Cu$_{3}$Se$_{2}$ [R32, No. 155], at 4 GPa / PBEsol / density of states within about 0.2 eV of the Fermi level 0.785 states/eV per atom
MnPt$_{5}$Sb [P4/mmm, No. 123], cell parameters taken from MnCu$_{5}$Sb / PBEsol+DMFT / largest lasting moment of a d shell in the paramagnet 3.582 μB / largest instantaneous moment of a d shell 3.741 μB